Formula, Symmetry, Case, experiment, Functional, Remark, Result
tetragonal iron(II) fluoride, "P4_2/mnm, no. 136", under uniaxial strain of +2% in the [110] direction, "unstrained FeF2 (rutile, P42/mnm): a = 4.7, c = 3.3 Å, density = 4.28 g/cm³", GGA-PBEsol, not the ground state, unit-cell edge length c 2.777 Å; crystal density 4.398 g/cm³; avg. NN distance r_NN 2.029 Å; minimum distance from Fe to its nearest neighbors 2.011 Å; first-shell Fe bond distance (max.) 2.087 Å; average lateral strain -0.647 %
chalcopyrite In0.5Ga0.5P, "I-42d, no. 122", (001) in-plane biaxial strain of +3%, -, GGA-PBEsol, -, unit cell dimension a 5.837 Å; unit-cell edge length c 10.89 Å; crystal density 4.414 g/cm³; avg. NN distance r_NN 2.430 Å; minimum distance from Ga to its nearest neighbors 2.384 Å; first-shell Ga bond distance (max.) 2.384 Å
tetragonal YBiSbO4Br, "I4/mmm, no. 139", (001) in-plane biaxial strain of -0.75%, -, GGA-PBEsol, without LO-TO splitting, highest Γ-point phonon frequency 574 cm⁻¹
monoclinic NiVSbO6, "Cc, no. 9", -, -, HSE, not the ground state, maximum local spin moment 1.671 μ_B